Compound; Space group; System; Method; Remark; Theoretical energy gap [eV]
Mn3STe2; P3m1; on the lattice of Zn3STe2; HSE06 hybrid DFT; doubtful; 0.4